compound  space group  system  method  VBM depth below vacuum [eV]
Al₂NP(112̄0) surface  P3m1  5.2 Å thick  GGA-PBE  5.39
2H-carborundum(101̄0) surface  P6₃mc  H-passivated thin film, t = 13.3 Å  MS2  5.20
BiSb3Se2Te4  Cm  sheet, 1 layer  PBEsol+D3(BJ)  5.05
Mg₂CdHgTe₄(010) surface  Cm  7.0 Å thick  GGA-PBE  5.42
BiSbSTe2  Pm  (010) surface, 14.7 Å film  r²SCAN  4.99
SO₆I₂  C2/c  atomically thin sheet, layer count 1  PBE+D3(BJ)  7.39
GeSSe  P2/m  atomically thin sheet, 2-layer-thick film  r²SCAN  5.94
indium(II) telluride (InTe)  R3m  atomically thin sheet, layer count 1  HSE  5.88
WHfO₄(100) surface  Pmn2₁  6.1 Å thick  GGA-PBE  3.65
Ga₃AlAs₂P₂(010) surface  Cm  3.9 Å thick  GGA-PBEsol  5.50
sodium lanthanum titanate (NaLaTi₂O₆)  I4̄2m  (100) face, 5.5 Å thick  GGA-PBE  5.51
Cd₂MnS₃(010) surface  Imm2  6.0 Å thick  GGA-PBEsol  4.87
β-platinous iodide(010) surface  -  17.0 Å thick  GGA-PBE  5.44
PbCdS2  R-3m  (11-20) surface, 8.0 Å film  PBE+D3  4.70
dirhodium trioxide (Rh₂O₃)  R3̄c  (0001) face, 9.3 Å thick  GGA-PBEsol  5.03
Pb2TeS  R-3m  (11-20) surface, 4.4 Å film  DFT-LDA  5.14